| Compound | Symmetry | Method | Result |
|---|---|---|---|
| Ni2GdSiH | Cmcm, #63 | DFT-r2SCAN | plasma frequency 3.45 eV; Fermi-surface rms average of vF 4.29 ×10⁵ m/s; product of electrical resistivity ρ and carrier mean free path λ 18.5 ×10⁻¹⁶ Ω m²; ħω_p,min 2.46 eV; maximum plasma frequency 4.08 eV; best-axis ρλ 14.4 ×10⁻¹⁶ Ω m² |
| Al3RuSc12 | P4/mmm, #123 | DFT-r2SCAN | plasma frequency 1.78 eV; Fermi-surface rms average of vF 1.84 ×10⁵ m/s; product of electrical resistivity ρ and carrier mean free path λ 30.8 ×10⁻¹⁶ Ω m²; ħω_p,min 1.62 eV; maximum plasma frequency 1.85 eV; best-axis ρλ 29.1 ×10⁻¹⁶ Ω m² |
| Zn2Au4Ag | I4/mmm, #139 | DFT-r2SCAN | plasma frequency 6.47 eV; Fermi-surface rms average of vF 9.93 ×10⁵ m/s; product of electrical resistivity ρ and carrier mean free path λ 13.0 ×10⁻¹⁶ Ω m²; ħω_p,min 6.42 eV; maximum plasma frequency 6.49 eV; best-axis ρλ 12.3 ×10⁻¹⁶ Ω m² |
| Zn2Pd4TiHf | P4/mmm, #123 | DFT-r2SCAN | plasma frequency 4.77 eV; Fermi-surface rms average of vF 4.76 ×10⁵ m/s; product of electrical resistivity ρ and carrier mean free path λ 10.7 ×10⁻¹⁶ Ω m²; ħω_p,min 4.75 eV; maximum plasma frequency 4.81 eV; best-axis ρλ 10.6 ×10⁻¹⁶ Ω m² |
| Sn3Sc10Sb3 | P-62m, #189 | DFT-r2SCAN | plasma frequency 1.96 eV; Fermi-surface rms average of vF 2.15 ×10⁵ m/s; product of electrical resistivity ρ and carrier mean free path λ 29.1 ×10⁻¹⁶ Ω m²; ħω_p,min 1.95 eV; maximum plasma frequency 2.00 eV; best-axis ρλ 29.1 ×10⁻¹⁶ Ω m² |
| Al3RuCo2 | P4/mmm, #123 | DFT-r2SCAN | plasma frequency 4.24 eV; Fermi-surface rms average of vF 5.45 ×10⁵ m/s; product of electrical resistivity ρ and carrier mean free path λ 15.8 ×10⁻¹⁶ Ω m²; ħω_p,min 3.94 eV; maximum plasma frequency 4.38 eV; best-axis ρλ 14.6 ×10⁻¹⁶ Ω m² |
| Sn4AsSe7 | Cm, #8 | r²SCAN+rVV10 | plasma frequency 1.87 eV; Fermi-surface rms average of vF 3.23 ×10⁵ m/s; product of electrical resistivity ρ and carrier mean free path λ 50.0 ×10⁻¹⁶ Ω m²; ħω_p,min 1.02 eV; maximum plasma frequency 2.30 eV; best-axis ρλ 36.0 ×10⁻¹⁶ Ω m² |
| MoZr2 | Fd-3m, #227 | DFT-r2SCAN | plasma frequency 2.11 eV; Fermi-surface rms average of vF 1.97 ×10⁵ m/s; product of electrical resistivity ρ and carrier mean free path λ 24.1 ×10⁻¹⁶ Ω m² |
| Al2Au3Pd | C2/m, #12 | DFT-r2SCAN | plasma frequency 5.74 eV; Fermi-surface rms average of vF 8.52 ×10⁵ m/s; product of electrical resistivity ρ and carrier mean free path λ 13.4 ×10⁻¹⁶ Ω m²; ħω_p,min 5.08 eV; maximum plasma frequency 6.15 eV; best-axis ρλ 12.0 ×10⁻¹⁶ Ω m² |
| Ni12Y2P7 | P-3, #147 | DFT-r2SCAN | plasma frequency 2.47 eV; Fermi-surface rms average of vF 2.36 ×10⁵ m/s; product of electrical resistivity ρ and carrier mean free path λ 20.7 ×10⁻¹⁶ Ω m²; ħω_p,min 1.86 eV; maximum plasma frequency 3.38 eV; best-axis ρλ 11.8 ×10⁻¹⁶ Ω m² |
| Au2Co4Si7 | C2/m, #12 | DFT-r2SCAN | plasma frequency 3.85 eV; Fermi-surface rms average of vF 4.13 ×10⁵ m/s; product of electrical resistivity ρ and carrier mean free path λ 15.0 ×10⁻¹⁶ Ω m²; ħω_p,min 2.41 eV; maximum plasma frequency 5.20 eV; best-axis ρλ 9.07 ×10⁻¹⁶ Ω m² |
| Nb3Ti2Hf | P-1, #2 | DFT-r2SCAN | plasma frequency 3.35 eV; Fermi-surface rms average of vF 2.44 ×10⁵ m/s; product of electrical resistivity ρ and carrier mean free path λ 11.7 ×10⁻¹⁶ Ω m²; ħω_p,min 3.00 eV; maximum plasma frequency 3.67 eV; best-axis ρλ 9.90 ×10⁻¹⁶ Ω m² |
| Ir2Zr3 | P-3m1, #164 | DFT-r2SCAN | plasma frequency 4.38 eV; Fermi-surface rms average of vF 5.13 ×10⁵ m/s; product of electrical resistivity ρ and carrier mean free path λ 14.0 ×10⁻¹⁶ Ω m²; ħω_p,min 4.11 eV; maximum plasma frequency 4.89 eV; best-axis ρλ 11.3 ×10⁻¹⁶ Ω m² |
| Pd5CdSe | P4/mmm | DFT-r2SCAN | plasma frequency 3.14 eV; Fermi-surface rms average of vF 4.16 ×10⁵ m/s; product of electrical resistivity ρ and carrier mean free path λ 24.4 ×10⁻¹⁶ Ω m²; ħω_p,min 2.96 eV; maximum plasma frequency 3.46 eV; best-axis ρλ 23.8 ×10⁻¹⁶ Ω m² |
| Pd6Ba2BAs | R-3m, #166 | DFT-r2SCAN | plasma frequency 2.45 eV; Fermi-surface rms average of vF 3.22 ×10⁵ m/s; product of electrical resistivity ρ and carrier mean free path λ 29.1 ×10⁻¹⁶ Ω m² |
| RuTmB2 | Pnma, #62 | DFT-r2SCAN | plasma frequency 2.16 eV; Fermi-surface rms average of vF 1.87 ×10⁵ m/s; product of electrical resistivity ρ and carrier mean free path λ 21.8 ×10⁻¹⁶ Ω m²; ħω_p,min 2.02 eV; maximum plasma frequency 2.30 eV; best-axis ρλ 19.5 ×10⁻¹⁶ Ω m² |
| zirconium(IV) telluride (ZrTe2) | C2/m, #12 | r²SCAN+rVV10 | plasma frequency 2.68 eV; Fermi-surface rms average of vF 5.12 ×10⁵ m/s; product of electrical resistivity ρ and carrier mean free path λ 36.8 ×10⁻¹⁶ Ω m²; ħω_p,min 1.46 eV; maximum plasma frequency 3.19 eV; best-axis ρλ 25.6 ×10⁻¹⁶ Ω m² |
| Pd6Au2Bi | C2/m | DFT-r2SCAN | plasma frequency 3.52 eV; Fermi-surface rms average of vF 4.18 ×10⁵ m/s; product of electrical resistivity ρ and carrier mean free path λ 18.6 ×10⁻¹⁶ Ω m²; ħω_p,min 3.23 eV; maximum plasma frequency 3.90 eV; best-axis ρλ 15.7 ×10⁻¹⁶ Ω m² |
| GaPdIrTi | I-4m2, #119 | DFT-r2SCAN | plasma frequency 1.69 eV; Fermi-surface rms average of vF 3.43 ×10⁵ m/s; product of electrical resistivity ρ and carrier mean free path λ 64.0 ×10⁻¹⁶ Ω m²; ħω_p,min 1.48 eV; maximum plasma frequency 2.05 eV; best-axis ρλ 42.9 ×10⁻¹⁶ Ω m² |
| CoFe14V | Cmmm, #65 | DFT-r2SCAN | plasma frequency 4.75 eV; Fermi-surface rms average of vF 4.24 ×10⁵ m/s; product of electrical resistivity ρ and carrier mean free path λ 11.1 ×10⁻¹⁶ Ω m²; ħω_p,min 4.65 eV; maximum plasma frequency 4.89 eV; best-axis ρλ 10.2 ×10⁻¹⁶ Ω m² |
| Nb3Ta2B6 | Cmmm, #65 | DFT-r2SCAN | plasma frequency 5.01 eV; Fermi-surface rms average of vF 6.57 ×10⁵ m/s; product of electrical resistivity ρ and carrier mean free path λ 13.3 ×10⁻¹⁶ Ω m²; ħω_p,min 4.69 eV; maximum plasma frequency 5.27 eV; best-axis ρλ 12.1 ×10⁻¹⁶ Ω m² |
| In3Ta2Ti4N3 | C2/c, #15 | DFT-r2SCAN | plasma frequency 3.22 eV; Fermi-surface rms average of vF 3.52 ×10⁵ m/s; product of electrical resistivity ρ and carrier mean free path λ 18.5 ×10⁻¹⁶ Ω m²; ħω_p,min 2.29 eV; maximum plasma frequency 3.60 eV; best-axis ρλ 15.2 ×10⁻¹⁶ Ω m² |
| Fe3Mn | I4/mmm, #139 | DFT-r2SCAN | plasma frequency 4.60 eV; Fermi-surface rms average of vF 4.04 ×10⁵ m/s; product of electrical resistivity ρ and carrier mean free path λ 12.4 ×10⁻¹⁶ Ω m²; ħω_p,min 4.55 eV; maximum plasma frequency 4.69 eV; best-axis ρλ 12.2 ×10⁻¹⁶ Ω m² |
| AuPtPdHf | I-4m2, #119 | DFT-r2SCAN | plasma frequency 4.76 eV; Fermi-surface rms average of vF 7.19 ×10⁵ m/s; product of electrical resistivity ρ and carrier mean free path λ 16.1 ×10⁻¹⁶ Ω m²; ħω_p,min 4.36 eV; maximum plasma frequency 5.49 eV; best-axis ρλ 12.2 ×10⁻¹⁶ Ω m² |
| Ga3Pt2Mg2 | C2/m, #12 | DFT-r2SCAN | plasma frequency 5.54 eV; Fermi-surface rms average of vF 9.05 ×10⁵ m/s; product of electrical resistivity ρ and carrier mean free path λ 15.7 ×10⁻¹⁶ Ω m²; ħω_p,min 3.86 eV; maximum plasma frequency 6.91 eV; best-axis ρλ 10.7 ×10⁻¹⁶ Ω m² |
| Tc2YbO8 | P-3m1, #164 | r²SCAN+rVV10 | plasma frequency 0.70 eV; Fermi-surface rms average of vF 0.90 ×10⁵ m/s; product of electrical resistivity ρ and carrier mean free path λ 133 ×10⁻¹⁶ Ω m²; ħω_p,min 0.59 eV; maximum plasma frequency 0.75 eV; best-axis ρλ 128 ×10⁻¹⁶ Ω m² |
| Al5NiMnZr | I4mm, #107 | DFT-r2SCAN | plasma frequency 3.31 eV; Fermi-surface rms average of vF 3.25 ×10⁵ m/s; product of electrical resistivity ρ and carrier mean free path λ 18.9 ×10⁻¹⁶ Ω m²; ħω_p,min 2.50 eV; maximum plasma frequency 3.65 eV; best-axis ρλ 18.1 ×10⁻¹⁶ Ω m² |
| Ni2P | Fm-3m | DFT-r2SCAN | plasma frequency 6.78 eV; Fermi-surface rms average of vF 5.23 ×10⁵ m/s; product of electrical resistivity ρ and carrier mean free path λ 5.84 ×10⁻¹⁶ Ω m² |
| GaIn2Ca | P4/mmm, #123 | DFT-r2SCAN | plasma frequency 7.45 eV; Fermi-surface rms average of vF 11.4 ×10⁵ m/s; product of electrical resistivity ρ and carrier mean free path λ 10.4 ×10⁻¹⁶ Ω m²; ħω_p,min 7.35 eV; maximum plasma frequency 7.64 eV; best-axis ρλ 9.85 ×10⁻¹⁶ Ω m² |
| BaLa3B4O12 | R32, #155 | DFT-r2SCAN | plasma frequency 0.83 eV; Fermi-surface rms average of vF 0.81 ×10⁵ m/s; product of electrical resistivity ρ and carrier mean free path λ 60.8 ×10⁻¹⁶ Ω m²; ħω_p,min 0.75 eV; maximum plasma frequency 0.87 eV; best-axis ρλ 56.3 ×10⁻¹⁶ Ω m² |
| InMn8Zr3 | P3m1, #156 | DFT-r2SCAN | plasma frequency 1.16 eV; Fermi-surface rms average of vF 1.13 ×10⁵ m/s; product of electrical resistivity ρ and carrier mean free path λ 45.2 ×10⁻¹⁶ Ω m²; ħω_p,min 1.12 eV; maximum plasma frequency 1.25 eV; best-axis ρλ 39.6 ×10⁻¹⁶ Ω m² |
| CuPtCa3 | Pmmn, #59 | DFT-r2SCAN | plasma frequency 3.92 eV; Fermi-surface rms average of vF 5.49 ×10⁵ m/s; product of electrical resistivity ρ and carrier mean free path λ 18.4 ×10⁻¹⁶ Ω m²; ħω_p,min 3.00 eV; maximum plasma frequency 4.69 eV; best-axis ρλ 13.3 ×10⁻¹⁶ Ω m² |